First-principles data

[HISS] monoclinic hafnium dioxide [P2_1/c], complex formed by a W-on-Hf substitution and a Si-on-Hf substitution (W_Hf–Si_Hf), μ_tot(q = -1) = 1 μB, μ_tot(q = -2) = 2 μB, q = -2 in a metastable atomic configuration (remark: may be a broken-symmetry spin state; such values missed their lab check): optical ionization energy (vertical) for electron detrapping from charge -2 = 2.07 eV